crystal & system & method & adsorption heat [kJ/mol] & barrier to molecular transport through the crystal [RT] & log10 K$_{H}$ (K$_{H}$ in mmol/g/bar) \\
\hline
STF-type SiO$_{2}$ (345 K, 6 bar) & Cl2 alone & VASP (PBE-D3) & 34.6 & 2.36 & 1.62 \\